Computed values

Task: estimate the DD-PBE0 result for the neutral Cr self-interstitial (Cr_{i}) in BiCrF6 (space group R-3) (32-atom cell).
Answer: net spin moment of the cell 18 μB and largest spin moment on one atom 3.320 μB